Simulation summary

1. Zn3STe2 (space group Cc, #9): DFT-PBEsol electron effective mass 0.11 m_e
2. LiIrBi2O6 (space group R3), -2.4% biaxial strain in the (11-20) plane: optB86b-vdW calculated bandgap energy 0.00 eV